DFT results

TaTiNb2O8 (Pmmm)
functional: r²SCAN
remark: doubtful: the cell and its end members may not have kept one structure
mixing energy relative to TaNb3O8 and TaTi3O8 in the Pmmm structure: -1.453 meV per atom